DFT results

When Sr₂GeSe₂S₂ (#40) is calculated with r²SCAN, the formation energy per atom is -1.6 eV per atom.
When Zn₂TaN₃ (#36) is calculated with HSE, the formation energy per atom is -0.6 eV per atom.
We ran r²SCAN on VFe (#227) and found that its formation energy per atom is 0.1 eV per atom.
We ran r²SCAN on Tm₃PbC (#221) and found that its formation energy per atom is -0.7 eV per atom.
We ran r²SCAN on TiMo₇ (#229) and found that its formation energy per atom is -0.1 eV per atom.
When Sr₇Pb₃N₂ (#53) is calculated with r²SCAN, the formation energy per atom is -0.8 eV per atom.
When SrCd₃O₄ (#65) is calculated with r²SCAN0, the formation energy per atom is -1.6 eV per atom.
When LaCoN₃ (#14) is calculated with r²SCAN, the formation energy per atom is -0.6 eV per atom.
When Cr₄SiS₈ (#216) is calculated with r²SCAN+U, the formation energy per atom is -0.8 eV per atom.
When Y₂O₂(O₂) (#12) is calculated with r²SCAN+rVV10, the formation energy per atom is -3.3 eV per atom.
We ran r²SCAN on spinel zinc rhodium oxide and found that its formation energy per atom is -1.1 eV per atom.
When Zr5TiN6 (C2/m) is calculated with r²SCAN, the formation energy per atom is -1.9 eV per atom.
When Tc₅Si (#12) is calculated with r²SCAN, the formation energy per atom is -0.2 eV per atom.
We ran rev-vdW-DF2 on minrecordite CaZn(CO₃)₂ and found that its formation energy per atom is -2.0 eV per atom.
When AgPS (#62) is calculated with r²SCAN, the formation energy per atom is -0.2 eV per atom.
When AlSb₂Te (#123) is calculated with r²SCAN+rVV10, the formation energy per atom is 0.0 eV per atom.